Formula; Case; Theory; Remark; ²H quadrupole coupling constant C_Q [MHz]; EFG asymmetry parameter η
a-InGaZnO₄; "H atom (neighbours Zn at 1.80 Å (which has 3 O), In at 1.92 Å (5 O); nearest O at 2.60 and 2.62 Å) at an O vacancy holding one H (charge +1; as H on metal; the missing O was bonded to 1 In, 1 Ga and 2 Zn; nearest metals Zn at 2.1 Å, Ga at 2.1 Å, In at 2.1 Å, Zn at 2.3 Å and Zn at 3.3 Å)"; LAK on r²SCAN geometries; "such values missed their lab check, which had only other elements; a learned potential made the glass"; 0.050; 0.29